Simulation summary

Formula; Symmetry; System; Method; Result
CaGa2SiN4; I-42m; -; PBEsol; Debye temperature (elastic) 564.2 K
MoAl; Fd-3m; (001) surface, 4.6 Å film; HSE06; density of states N(E) averaged over approximately EF ± 0.2 eV 0.738 states/eV per atom